First-principles data

| formula | symmetry | case | method | remark | result |
|---|---|---|---|---|---|
| La-for-Pt substitution in a freestanding 1T-phase PtSe2 monolayer | - | - | rev-vdW-DF2 | such values missed their lab check | transition level above valence band (+1/0) 0.03 eV; transition level below conduction band (+1/0) 1.28 eV; transition level relative to the vacuum level (+1/0) -5.84 eV; transition level above valence band (0/-1) 0.84 eV; transition level below conduction band (0/-1) 0.47 eV; transition level relative to the vacuum level (0/-1) -5.02 eV |
| clean CoSi2(111) surface with Si–Co–Si trilayer termination | - | - | RPBE ΔSCF on r2SCAN+rVV10 geometries | its lab check passed, but had no case like this | core-level Si 2p3/2 binding energy (interior line, in the bulk, from the Fermi level, calibrated to one measured line) 99.50 eV |
| (101)-oriented α-cristobalite SiO2 with a single-silanol surface concentration of 4.9 × 10¹⁴ cm⁻² | - | surface O atom (bonded to Si, and to Si of the adsorbate; level with the adsorbate-free surface's top heavy atom) beside the adsorbed product of the step O-H* + SiMe3(NC4H8) → O-SiMe2(NC4H8)* + CH4, coverage = 0.61/nm2 | HSE06 ΔSCF on r2SCAN+rVV10 geometries | its lab check passed, but had no case like this; the product may have lower forms | core-level O 1s binding energy (from the vacuum level of the adsorbate-free surface, calibrated to one measured line) 537.61 eV; core-level O 1s binding-energy shift (relative to the substrate's own line) -0.34 eV |
| interfacial F at coincident Mo(110)/w-AlN(000-1) (N-terminated) | - | substituting on the most open Mo site, one solute atom per 0.84 nm², matched at 6:5 surface cells, rotated by 19.5°, AlN strained by 1.4% and -0.6% | r2SCAN | not checked against measurements; an idealized interface, with no sites tried inside the AlN; the solute relaxes over 1 Å off that site | segregation energy from a substitutional site in bulk Mo (negative if bound) -0.19 eV |
| Hacac* → acac* + H* on the Ru(10-15) surface | - | Hacac: acetylacetone (enol), acac: acetylacetonate | r2SCAN+rVV10//rev-vdW-DF2 | not checked against measurements | reaction energy (each species adsorbed separately) -0.66 eV |
| gas-phase DEA reaction Al(CF3)Cl2 + e⁻ → Al(CF3)Cl⁻ + Cl | - | - | PBE0-D3(BJ)//ωB97X-D3(BJ) | not checked against measurements | thermochemical threshold energy at 0 K 2.59 eV |
| amorphous InGaZnO_x (In/Ga/Zn molar ratio 2/1/2) | - | O atom (bonded to 3 In and 1 Ga at 2.08 to 2.25 Å), no defects, quench #3 | r2SCAN with semicore states | such values missed their lab check; a learned potential made the glass | quadrupole coupling C_Q of ¹⁷O 1.93 MHz |
| amorphous InGaZnO_x (In/Ga/Zn molar ratio 4/2/3) | - | In atom (bonded to 5 O; 3.21 Å from the defect) at an O vacancy holding one H (charge +1; as H on metal; the missing O was bonded to 1 In, 1 Ga and 1 Zn; nearest metals Ga at 2.0 Å, Zn at 2.0 Å, In at 2.2 Å, In at 3.2 Å and In at 3.3 Å) | r2SCAN | not checked against measurements; a learned potential made the glass; includes a lasting rearrangement of the glass; without the cell's charged background, about 0.2 eV higher per unit of positive charge; with the core hole its sign may differ | initial-state In 1s binding-energy shift (relative to its element's mean in the defect-free film) 0.28 eV; initial-state In 1s binding-energy shift (relative to the same atom without the defect) 0.30 eV |
| gaseous bis(1-dimethylamino-2-methyl-2-propoxo)germanium (Ge(dmamp)2) | - | N atom (bonded to 3 C), isolated molecular species | PBEsol ΔSCF on r2SCAN+rVV10 geometries | - | core-level N 1s binding energy (from the vacuum level, calibrated to one measured line) 404.76 eV; core-level N 1s binding-energy shift (relative to N bonded to 3 H in gaseous NH3) -0.76 eV |
| an isolated pair of neutral Zr and In atoms | - | lowest electronic state found, relative to the separate atoms | scalar-relativistic Hartree-Fock | not checked against measurements | interaction energy (2.2 Å apart) 2.173 eV; interaction energy (2.4 Å apart) 0.471 eV; interaction energy (2.6 Å apart) -0.271 eV |
| bare monoclinic WO3(001) | - | reaction SiMe3(NMe2) → SiMe3* + NMe2* (dissociative adsorption), 1.08 nm² cell | r2SCAN+rVV10 | not checked against measurements | adsorption energy before reaction (negative if bound) -0.96 eV |
| am-InGaZnO4 | - | O atom (bonded to 2 In, 1 Ga and 1 Zn; 3.85 Å from the defect) at interstitial H (charge -1; as H on metal; nearest metals In at 1.9 Å, Zn at 2.1 Å, Ga at 2.1 Å, Zn at 2.3 Å and In at 3.1 Å) | r2SCAN | not checked against measurements; a learned potential made the glass; usually not the lowest form at this charge; without the cell's charged background, about 0.2 eV higher per unit of positive charge; with the core hole its sign may differ | initial-state O 1s binding-energy shift (relative to its element's mean in the defect-free film) 0.29 eV; initial-state O 1s binding-energy shift (relative to the same atom without the defect) -0.08 eV |
| wurtzite ZnO | No. 186 | Hf diffusing interstitially, path: the lowest for long-range travel within one plane, charge +4 | r2SCAN | not checked against measurements | lowest principal value of the saddle's elastic dipole less the ground state's orientation average (positive if it expands the crystal) -5.9 eV; middle principal value of the saddle's elastic dipole less the ground state's orientation average (positive if it expands the crystal) -1.3 eV; highest principal value of the saddle's elastic dipole less the ground state's orientation average (positive if it expands the crystal) 5.7 eV |
| hydroxylated monoclinic ZrO2(-111), with 4.5 bridging OH per nm² | - | reaction [C4H9O]* + Ru(tmm)(CO)3 → [C4H9O]Ru(tmm)(CO)2* + CO (Ru(tmm)(CO)3 = tricarbonyl(trimethylenemethane)ruthenium) at a full inhibitor layer of butanal (bound by butanal + H* → C4H9O*; 3.0 per nm²), less one molecule per cell,, 1.33 nm² cell, gas at 10 Pa | transition-state theory on ωB97M-V//r2SCAN+rVV10 | not checked against measurements; an unconfirmed saddle; the separated products may be too high; with estimated vibrations | log10 of the net rate per site in s⁻¹, ignoring competing reactions (150 °C) -11.9; log10 of the net rate per site in s⁻¹, ignoring competing reactions (250 °C) -9.9; log10 of the net rate per site in s⁻¹, ignoring competing reactions (350 °C) -8.5 |
| Ga-substituted wurtzite Al0.83Sc0.17N (50% cation-site substitution) | - | stress-free, single Ga24Al16Sc8N48 special quasirandom structure, collective polarization reversal through the hexagonal-BN-like intermediate | HSE06 on r2SCAN+rVV10 geometries | - | calculated band gap (at the transition state) 3.31 eV |
| amorphous Al2O3 with 7.2 OH/nm² | - | benzenethiol adsorbed, lateral cell area: 1.11 nm² | r2SCAN+rVV10 | one patch of a glass that a learned potential made; the slab has a lower form | shortest distance from the molecule's S to the surface's Al 2.67 Å; net Bader charge of the adsorbed molecule 0.05 e |
| ZrN | No. 225 | Li diffusing by the vacancy mechanism, occupying the Zr lattice site, associated with a missing Zr atom | PBEsol on r2SCAN geometries | not checked against measurements; activation energies built on it missed their lab check | migration barrier (in all three dimensions) 3.48 eV; top of the highest hop in which the guest moves (above the lowest guest-vacancy pair) 1.33 eV |
| short-circuited Cr/BaTiO3/Cr heterostructure (tetragonal P4mm film, all layers (001)-oriented) | - | 16 cation planes thick, ending in TiO2 below and BaO above, bcc Cr strained to fit the film, single domain, polarized away from the top interface, reached by spontaneous reversal from the opposite polarity, planes counted from the interface that the polarization points away from | r2SCAN+rVV10 | not checked against measurements | mean cation Bader charge in cation plane 7 1.56 e; mean cation Bader charge in cation plane 8 2.28 e; mean cation Bader charge in cation plane 9 1.56 e; mean cation Bader charge in cation plane 10 2.28 e; mean cation Bader charge in cation plane 11 1.56 e; mean cation Bader charge in cation plane 12 2.28 e |
| hydroxylated monoclinic HfO2(-111), with 2.3 terminal OH and 2.3 bridging OH per nm² | - | C atom (bonded to 2 H and 2 C; 2.0 Å above the adsorbate-free surface's top heavy atom) of intact adsorbed HexSH, coverage 0.76 per nm² | r2SCAN on r2SCAN+rVV10 geometries | - | Bader charge of C (ground state) 0.10 e; Bader charge of C (with the core hole, counting its charge) -1.02 e; adsorbate's gain of Bader electrons with the core hole (which overstates the charge transfer) 0.12 |
| an isolated pair of neutral Sc and Zn atoms | - | lowest electronic state found, relative to the separate atoms | scalar-relativistic r2SCAN | not checked against measurements | interaction energy (0.2 Å apart) 11546.7 eV; interaction energy (0.25 Å apart) 7027.6 eV; interaction energy (0.3 Å apart) 4526.1 eV; interaction energy (0.35 Å apart) 3078.6 eV; interaction energy (0.4 Å apart) 2193.3 eV; interaction energy (0.45 Å apart) 1596.2 eV |
| Ag_W in free-standing monolayer 2H-WSe2 | - | - | r2SCAN+rVV10 | such values missed their lab check | transition level above valence band (-1/-2) 2.07 eV; transition level below conduction band (-1/-2) -0.37 eV; transition level relative to the vacuum level (-1/-2) -3.27 eV |
| adsorbed CO2 on Si-terminated TaSi2(10-12) | - | - | RPBE//rev-vdW-DF2 | the same calculation in rev-vdW-DF2 missed its lab check; the surface itself rearranges; some starts fell apart, so it may be short-lived | adsorption energy (negative if bound) 0.28 eV; formation energy (against H2O(g), CH4(g) and H2(g)) 2.29 eV |
| C2H2 adsorbate on the clean (111) surface of rhodium | - | undissociated, 1.01 molecules/nm² | rev-vdW-DF2 | the same calculation in r2SCAN+rVV10 missed its lab check | adsorption energy (negative if bound) -2.84 eV |
| H-covered Ge(100) at 12.5 H atoms/nm², starting from the clean p(2×2) buckled-dimer surface | - | lateral cell area of 1.28 nm² | RPBE//r2SCAN+rVV10 | a rebuilt layer, which a real surface needn't reach; r2SCAN+rVV10 missed its lab check on level shifts | shift of the vacuum level from the unmodified surface (against the potential deep in the slab) -0.09 eV |
| clean RuAl(110) slab | - | Cl atom (bonded to H, and to Ru of the surface) of intact adsorbed HCl, coverage = 1.00/nm2 | r2SCAN on r2SCAN+rVV10 geometries | at best metastable, as a reacted form is lower | Bader charge of Cl (ground state) -0.33 e; Bader charge of Cl (with the core hole, counting its charge) 0.07 e; adsorbate's gain of Bader electrons with the core hole (which overstates the charge transfer) 0.62 |
| tetragonal (P42/nmc) ZrO2 with Sc on 6.25% of the cation sites and F on 3.12% of the anion sites | - | stress-free, one quasi-random Zr30Sc2O62F2 cell | r2SCAN | the same calculation in r2SCAN+rVV10 missed its lab check | mean static permittivity (at fixed strain) 55.5; lowest principal static permittivity (at fixed strain) 18.4; middle principal static permittivity (at fixed strain) 69.7; highest principal static permittivity (at fixed strain) 78.3 |
| attack of H2PO4⁻(aq) that breaks the Al–O bond of Al(OH)2(H2O)-OSi(OH)3 (a cluster representing aluminum silicate) | - | pathway with the entering group first bound to the metal, at 1 M etchant with 3 more explicit waters | r2SCAN-D4/SMD//B3LYP-D4 | this method missed its lab check; the change with temperature is unreliable; the metal has fewer neighbors than in many solids, so may react far more easily than its film; the metal may hold too few waters; ωB97M-V's barriers on metals are below measured ones; forms with a further bridge, which can be much lower, were left out | log10 of the Eyring rate per bond in s⁻¹ (80 °C, 1 mol/L of etchant) 6.3; log10 of the Eyring rate per bond in s⁻¹ (160 °C, 1 mol/L of etchant) 7.5 |
| amorphous In-Zn-O with In:Zn = 1:1 | - | In atom (neighbours O at 2.06, 2.06, 2.13, 2.15 and 2.46 Å; nearest metal Zn at 2.77 Å; 2.12 Å from the defect) at an O vacancy (charge +1; the missing O was bonded to 3 In and 1 Zn; nearest metals Zn at 1.8 Å, In at 2.1 Å, In at 2.1 Å, In at 2.9 Å and In at 3.1 Å) | HSE06 on r2SCAN geometries | a learned potential made the glass; it may ionize in a larger cell; this form is never the stable one in HSE06 | net s spin on the atom (in its PAW sphere) -0.001 electrons; net p spin on the atom (in its PAW sphere) 0.003 electrons; net d spin on the atom (in its PAW sphere) 0.007 electrons |
| rutile-type TiO2 | - | (110) film clamped to the lattice of WO2, space group Imma, the ideal rutile cell's axes a ≤ b, single domain at 0 K and fixed strain | r2SCAN+rVV10 with PBEsol's Born charges and ε∞ | this method missed its lab check; undoped rutile TiO2 comes out much too soft | permittivity between fields of ±1 MV/cm (normal to the film) 63.0; polarization induced by 1 MV/cm (normal to the film) 5.49 μC/cm²; energy density stored at 1 MV/cm (normal to the film) 2.71 J/cm³ |
| OH/H-terminated AlN(10-10) (one OH on each top-layer Al, one H on each top-layer N) | - | Cl atom (in Cl3Hf; bonded to Hf; one of 3 alike) of the adsorbed product of the step O-H* + HfCl4 → O-HfCl3* + HCl, coverage = 1.08/nm2 | r2SCAN on r2SCAN+rVV10 geometries | the surface is metastable, as it has a lower form; the product may have lower forms | Bader charge of Cl (ground state) -0.66 e; Bader charge of Cl (with the core hole, counting its charge) 0.08 e; adsorbate's gain of Bader electrons with the core hole (which overstates the charge transfer) 0.14; range of the initial-state Cl 2p3/2 shifts over the like atoms (highest less lowest) 0.32 eV |
| amorphous InGaZnO_x (In/Ga/Zn molar ratio 1/3/6) | - | Zn atom (bonded to 3 O; to 4 O without the defect; 2.43 Å from the defect) at an O vacancy holding one H (charge +1; as H on metal; the missing O was bonded to 1 In and 2 Zn; nearest metals Zn at 1.9 Å, In at 2.1 Å, Zn at 2.4 Å, Zn at 3.0 Å and Zn at 3.0 Å) | r2SCAN | such values missed their lab check; a learned potential made the glass | quadrupole coupling C_Q of ⁶⁷Zn 56.6 MHz; field-gradient asymmetry η 0.22 |
| wurtzite AlN with Zn on 25% of the cation sites and Ti on 25% of the cation sites | - | stress-free, one quasi-random Al24Zn12Ti12N48 cell, single domain | PBEsol | the same calculation in r2SCAN+rVV10 missed its lab check | piezoelectric constant d33 11.2 pm/V; piezoelectric constant d31 -4.5 pm/V; piezoelectric constant d15 -2.9 pm/V; piezoelectric constant d33,f of a clamped film (along c) 6.71 pm/V |